Formula  Space group  measured  Theory  Formation energy from the elements [eV atom⁻¹]
AlCu2La2  C2/c  -  r2SCAN  -0.29
Y2CaSe2S2  P2/m  -  r²SCAN+rVV10  -2.31
InBa2O3F  P4/nmm  -  r2SCAN  -2.81
TaTiGaO6  Pna21  -  r2SCAN  -2.90
B2 GaCo  Pm-3m  formation enthalpy = -71 kJ/mol (B2)  PBEsol  -0.33
LaAs2  P21/c  -  r2SCAN  -1.24
Sc2O2S  P63/mmc  formation enthalpy = -1828 kJ/mol (hexagonal, 298 K)  r2SCAN  -3.35
BeZnTe2  P-4m2  -  HSE06  -0.53
Ag2HgSnTeSe3  Cm  -  optB86b-vdW  -0.14
Al5FeMn4  C2/m  -  r2SCAN  -0.31
Cu2BeGeSe4  I-42m  -  r2SCAN  -0.43
Fe8Sr8O23  I4/mmm  -  r²SCAN+U  -2.28
YAsS  Pnma  -  r²SCAN+rVV10  -1.84
InLiGe2O6 pyroxene  -  -  r²SCAN+rVV10  -1.96
Ta2CdBa3O9  P-3m1  -  r²SCANh  -3.08
Ti6TaRh5  P4/mmm  -  r2SCAN  -0.67
KPr3Se4  P63/mmc  -  r²SCAN+rVV10  -2.07
CuAg2SbSe4  I-4  -  r2SCAN  -0.18
Ta2Cu3Tl3S8  C2  -  r2SCAN  -0.79
WHg3O6  P-1  -  r²SCAN+rVV10  -1.18
MoTi4Te4  I4/m  -  r²SCAN+rVV10  -0.75
Mg3Se2S  Cc  -  r²SCAN+rVV10  -1.51
GaCu2Ba  P63/mmc  -  r2SCAN  -0.25
BiAlCdTe  R3m  -  HSE06  -0.31
Ni5O12As2  C2/m  -  r2SCAN  -1.15
Cu2ZrGa  P63/mmc  -  r2SCAN  -0.37
In6Se7  P21/m  -  r²SCAN+rVV10  -0.65
OsSm6O12  R-3  -  r2SCAN  -3.23
Zn2SrAs2  P-3m1  -  HSE06  -0.79
Fe2O5P  C2/c  -  r²SCAN+U  -2.08
Ni13Y4C4  Cmmm  -  r2SCAN  -0.33
Bi3Ba4O11  Amm2  -  r2SCAN  -1.93